Calculated properties

1. Al2C (space group P-3): r²SCAN calculated density 2.83 g cm⁻³, ΔE vs. competing phases 54 meV/atom, cohesive energy 5.05 eV/atom, N(E_F) 0.09 per eV per atom